First-principles data

Crystal & Space group & Case & Theory & Result \\
\hline
Al3Sc & Pm-3m & He interstitial migration, He surrounded by 1 Sc and 2 Al at the rate-determining saddle point for three-dimensional diffusion & DFT-r2SCAN & vibrational energy ħω of He in the fixed host (lower of two modes across the path) 49 meV; vibrational energy ħω of He in the fixed host (higher of two modes across the path) 124 meV \\
Rh & Fm-3m & He interstitial defect (He_i), alternative low-energy site, He coordinated by 4 Rh, 1.65 Å from the nearest ideal Rh position & DFT-r2SCAN & vibrational energy ħω of He in the fixed host (lowest of three modes) 54 meV; vibrational energy ħω of He in the fixed host (middle of three modes) 54 meV; vibrational energy ħω of He in the fixed host (highest of three modes) 54 meV \\
TiN & Fm-3m & He migration by the interstitial mechanism, at the highest saddle for diffusion in three dimensions, He next to 2 Ti and 2 N & DFT-r2SCAN & vibrational energy ħω of He in the fixed host (lower of two modes across the path) 101 meV; vibrational energy ħω of He in the fixed host (higher of two modes across the path) 140 meV \\